Simulation summary

SrMg2Rh2 (space group #127) / r2SCAN / formation enthalpy -0.30 eV atom⁻¹
WTi2VC4 (space group C2/m) / PBEsol / formation enthalpy -0.65 eV atom⁻¹
Zr2Ni2GaSb (space group #122) / LDA (remark: doubtful: it includes the strain energy of another functional's geometry) / formation enthalpy -0.74 eV atom⁻¹
Ta2CrS5Se (space group #8) / LDA (remark: doubtful: it includes the strain energy of another functional's geometry) / formation enthalpy -0.98 eV atom⁻¹
ordered Mg0.5Zn0.5Pd (space group #123) / vdW-DF3-opt1 (remark: doubtful: it includes the strain energy of another functional's geometry) / formation enthalpy -0.66 eV atom⁻¹
Pb6S2Te3Se (space group Cm) / r2SCAN / formation enthalpy -0.58 eV atom⁻¹
As3Se4 (space group #166), two-dimensional (2D) nanosheet, 1 layer / rVV10 / formation enthalpy 0.02 eV atom⁻¹
alpha-UO3 (space group #164) / HSE06 / formation enthalpy -3.09 eV atom⁻¹; vs experimental value: UO3 (phase not stated): formation enthalpy = -294 kcal/mol, or -3.187 eV/atom (298 K)
ZrTi2GeO8 (space group Cmm2) / BEEF-vdW (remark: doubtful: it includes the strain energy of another functional's geometry) / formation enthalpy -2.74 eV atom⁻¹
PdPtNi2Si4 (space group #6) / optB86b-vdW (remark: doubtful: it includes the strain energy of another functional's geometry) / formation enthalpy -0.53 eV atom⁻¹
MgZrPd2 (space group P4/mmm) / mBEEF (remark: doubtful: it includes the strain energy of another functional's geometry) / formation enthalpy -0.79 eV atom⁻¹
YAlCO (space group #166) / r2SCAN+D3(BJ)-ATM / formation enthalpy -1.90 eV atom⁻¹
Na5AuBrCl3 (space group #8) / PBEsol / formation enthalpy -1.41 eV atom⁻¹
Cr4Cu2CN (space group #25) / PBEsol / formation enthalpy -0.08 eV atom⁻¹
Hf2Pd3Ag (space group #99) / r2SCAN / formation enthalpy -0.67 eV atom⁻¹
MgCo5Ga4 (space group #123) / HSE06 (remark: doubtful: it includes the strain energy of another functional's geometry) / formation enthalpy -0.01 eV atom⁻¹
Sr2CaPdAl3Ge2 (space group Amm2) / r2SCAN / formation enthalpy -0.61 eV atom⁻¹
In2Al5GaP6Sb2 (space group Cm) / r2SCAN / formation enthalpy -0.43 eV atom⁻¹
Ca2AgAu3Ge2S8 (space group P2) / r2SCAN+rVV10 (remark: doubtful: it includes the strain energy of another functional's geometry) / formation enthalpy -0.80 eV atom⁻¹
CaTa3O8 (space group #8) / PBEsol / formation enthalpy -2.84 eV atom⁻¹
YWN2 (space group #62) / vdW-DF (remark: doubtful: it includes the strain energy of another functional's geometry) / formation enthalpy -1.31 eV atom⁻¹
CoNiB (space group Fdd2) / PET-OMat-S (machine-learned potential) / formation enthalpy -0.21 eV atom⁻¹
Ca2Pd3Ag (space group R-3m) / optPBE-vdW / formation enthalpy -0.65 eV atom⁻¹
LaPdIn (space group P-62m) / optPBE-vdW (remark: doubtful: it includes the strain energy of another functional's geometry) / formation enthalpy -0.82 eV atom⁻¹